Compound  Space group  Case  Theory  Remark  Result
LuTlS2  R-3m  on the lattice of LuTlSe2  LDA  -  computed band gap 1.03 eV
Mg2Cd2Zn2SeS5  P1  -  GGA-PBEsol  -  formation energy -0.93 eV per atom
ordered Sn0.5Ge0.5Te2  P-42c  -  HISS  doubtful: it relaxed to a cell whose proportions differ from the given one's by over 8%  computed band gap 0.79 eV
Y3Sc2InN6  C2/m  +1.2% uniaxial strain along [010]  HSE  -  computed band gap 1.66 eV
L12 VPd3  -  +2.4% biaxial strain in the (111) plane  r²SCAN  not the ground state; doubtful  strain normal to the (111) plane -1.296 %
Cs2Be2Br5Cl  Cm  -  MS2  doubtful: it includes the strain energy of another functional's geometry  formation energy -1.59 eV per atom
NaHTe  P21/m  -  GGA-PBEsol  -  computed band gap 1.86 eV
AlB2-type scandium diboride  P6/mmm  +1.6% biaxial strain in the (0001) plane  r²SCAN  -  lowest optical phonon at the zone centre (negative if imaginary) 404.2 cm⁻¹
ordered Lu2Si0.5Ge1.5O7  R-3m  -  WC  -  computed band gap 3.46 eV
CsRbLiRhBr6  P3m1  -1.5% biaxial strain in the (11-20) plane  r²SCAN  -  strain normal to the (11-20) plane 0.749 %
AlGa4NPAs3  Cm  -  r²SCAN  -  hole mass (harmonic mean over directions) 0.327 m_e; highest zone-centre vibration of the computed cell 572.9 cm⁻¹; energy of mixing from Ga5NPAs3 and Al5NPAs3 in the Cm structure 28.96 meV/atom
V3MoSi2  Fmm2  -  MACE-MPA-0 (machine-learned potential)  -  formation energy -0.41 eV per atom
Cd3Hg3S2Se4  P1  -  GAM  -  energy of mixing from Cd3SSe2 and Hg3SSe2 in the Cc structure -0.917 meV/atom
CrIn2SbO8  Cmmm  on the lattice of MoIn2SbO8  r²SCAN  -  largest spin moment on one atom 1.130 μB
Hf4CN3  Cmmm  -  M06-SX  -  computed band gap 0.00 eV
VTaNbIr  F-43m  -  HSE  -  bulk modulus 252 GPa